| formula | case | method | remark | ΔV (top vacuum − bottom vacuum) [mV] |
|---|---|---|---|---|
| bilayer of GaSe-type GaInSe2 (Se-Ga-In-Se from the bottom) in AbbA AbbA stacking | sites labeled bottom to top, uppercase for anions and lowercase for cations | rev-vdW-DF2 | not checked against measurements | -332.0 |
| a bilayer of PtSSe (Se-Pt-S from the bottom) on SnS2 in AbC CbA stacking | sites lettered from the bottom, anions in capitals, strained to a common lattice | HSE06-D3(BJ) on r2SCAN+rVV10 geometries | not checked against measurements | -807.4 |
| parallel bilayer of CdI2-type ZnBr2 on SnS2 midway between AbC AbC and AbC BcA stacking | stacking listed bottom to top, anions in uppercase, layers strained to a common in-plane lattice constant | optB86b-vdW | not checked against measurements | 99.2 |
| bilayer of HfSSe (S-Hf-Se from the bottom) midway between AbC AcB and AbC BaC stacking | sites labeled bottom to top, uppercase for anions and lowercase for cations | rev-vdW-DF2 | not checked against measurements | -33.1 |
| bilayer of ZrSSe (S-Zr-Se from the bottom) in AbC CaB stacking | sites labeled bottom to top, uppercase for anions and lowercase for cations | HSE06-D3(BJ) on r2SCAN+rVV10 geometries | not checked against measurements | -121.6 |
| a parallel bilayer of CdCl2 on ZrSe2 in AbC CaB stacking | sites lettered from the bottom, anions in capitals, strained to a common lattice | rev-vdW-DF2 | not checked against measurements | 89.0 |
| bilayer of GaSe-type GaInS2 (S-Ga-In-S from the bottom) on HfSe2 in AbC CbbC stacking | stacking listed bottom to top, anions in uppercase, layers strained to a common in-plane lattice constant | optB86b-vdW | not checked against measurements | -224.7 |
| ZrSSe on SnS2 with the Se plane at the interface (Se-Zr-S upward), midway between AbC AbC and AbC BcA stacking | stacking listed bottom to top, anions in uppercase, layers strained to a common in-plane lattice constant | HSE06-D3(BJ) on r2SCAN+rVV10 geometries | not checked against measurements | 38.0 |
| bilayer of SnSSe (S-Sn-Se from the bottom) on SnSSe (Se-Sn-S from the bottom) in AcB CaB stacking | sites labeled bottom to top, uppercase for anions and lowercase for cations | HSE06-D3(BJ) on r2SCAN+rVV10 geometries | not checked against measurements | -13.2 |
| parallel bilayer of GaSe-type AlSe on HfSe2 in AbC CaaC stacking | stacking listed bottom to top, anions in uppercase, layers strained to a common in-plane lattice constant | rev-vdW-DF2 | not checked against measurements | 128.3 |